First-principles data

crystal  symmetry  system  functional  remark  surface energy γ [J m-2]
YAg16Ga7B8S32  I-4  (110) surface  r²SCAN  -  0.36
Fe4Ni  Fmmm  (001) surface  r²SCAN  -  2.41
Ni3CuO6(120) surface  Cmmm  -  r²SCAN  perhaps lowered by a distortion  1.54
Ga26SbN27  Fm-3m  (110) surface  r²SCAN  may be polar  1.23
C36 MgNi2  P63/mmc  (10-13) surface  r²SCAN  -  1.85
Al5Sr(11-21) surface  P6/mmm  -  r2SCAN+rVV10  -  0.94
Ag8Zn3CoSc4F28  P-1  (01-1) surface  r²SCAN  may be polar  0.57
Ga8RhY2(100) surface  P4/mmm  -  r²SCAN  -  1.00
Tm2SrS4(001) surface  Pnma  -  r²SCAN  -  0.73
CrZrSi(210) surface  Pnma  -  r²SCAN  -  1.89
Zr3Nb2Ge3  P63/mcm  (11-22) surface  r²SCAN  -  2.01
Pt7Ti(116) surface  I4/mmm  -  r²SCAN  -  1.95
Cu5S4  I-42m  (112) surface  r²SCAN  -  0.47
Ag7La8NaO16(-112) surface  P-1  -  r²SCAN  -  0.57
NiIr2Si(101) surface  I4/mcm  -  r²SCAN  -  2.39
Hf3Ni7  P-1  (1-11) surface, no spin  r²SCAN  -  2.42
Al9Ni2Ca3(031) surface  Immm  no spin  r2SCAN+rVV10  -  1.21
IrLaSi(210) surface  P213  -  r²SCAN  -  1.46
alpha-MnMoO4-type VCrO4(110) surface  -  -  r2SCAN+U  -  0.66
FeYSi2(061) surface  Cmcm  -  r²SCAN  -  1.20
Zn3Hf3O(110) surface  Fd-3m  -  r2SCAN+rVV10  -  2.04
WIn7Se20(010) surface  P1  -  r2SCAN+rVV10  -  0.18
Al2Fe3Th(110) surface  Cmmm  -  r²SCAN  -  1.63
GaNaTe2(301) surface  I4/mcm  -  r²SCAN  -  0.25